r²SCAN gives Hf2Ir2Co2InGa (P-4m2) (-1% biaxial strain in the (001) plane) a strain normal to the (001) plane of 0.854 %.